compound; space group; system; measured; theory; remark; result
ZrSiN₂O; No. 9; -; -; GW (G0W0@PBE); -; theoretical band gap 4.98 eV
InGaSSe; -; ultrathin sheet, bilayer, 0° twist, Se atop S; -; DFT-r2SCAN; doubtful; electron affinity 4.80 eV
Pt2GeSi; Pmc21; -; -; MACE-MPA-0 (machine-learned potential); -; formation enthalpy -0.57 eV per atom
HfSeTe; -; ultrathin sheet; -; optB88-vdW; doubtful: it includes the strain energy of another functional's geometry; formation enthalpy -1.01 eV per atom
HfZrCN; No. 12; superlattice, 1/1 stacking; -; DFT-PBEsol; -; cell volume per atom 12.1 Å^3/atom
CdMgZn₂Se₂S₂; No. 156; superlattice, 2/2 stacking; -; MS2; doubtful: it includes the strain energy of another functional's geometry; formation enthalpy -0.85 eV per atom
GeSb₂Se₄; -; ultrathin sheet, 2L, θ = 180°, Se aligned over a deeper Se atom; -; DFT (LDA); -; interlayer binding energy of the bilayer 0.265 J m-2
Ag₂O (silver oxide); No. 225; -; Ag2O (phase not stated): formation enthalpy = -31 kJ/mol (from decomposition to the elements); DFT-PBEsol; -; formation enthalpy 0.24 eV per atom
Co₂Ni₂Si₃Ge; No. 6; -; -; DFT-PBE; -; "crystal density 6.596 g/cm^3; average distance from each atom to its closest neighbor 2.288 Å; cell parameter a 5.256 Å; b-axis lattice constant 3.213 Å; lattice parameter c 5.846 Å; conventional unit-cell parameter β 90.06 °"
ScInAlN₃ (scandium indium aluminum nitride); No. 107; -; -; PET-OMat-S (machine-learned potential); -; formation enthalpy -0.83 eV per atom
Ge2SnSiO8; P1; 1 + 1 superlattice; -; DFT-PBEsol; -; cell volume per atom 15.2 Å^3/atom
CdI2; -; sheet; -; MACE-MPA-0+D3(BJ) (machine-learned potential); -; formation enthalpy -0.84 eV per atom
Hg4Se2TeS; P3m1; 1 + 1 superlattice; -; MACE-MPA-0 (machine-learned potential); -; elastic stiffness constant C44 11.79 GPa
Zr₃CN; No. 160; -; -; DFT-PBEsol; -; electronic DOS in a window of about ±0.4 eV centered on the Fermi energy 0.543 states/eV per atom
Fe₂Co₂NiPt intermetallic; No. 99; superlattice, 1/1 stacking; -; DFT-PBEsol; -; magnetic moment per atom 1.57 μB per atom
Ge₂Sb₂S₅; -; ultrathin sheet, parallel-stacked bilayer with S directly above non-interfacial S; -; DFT (LDA); -; theoretical band gap 0.46 eV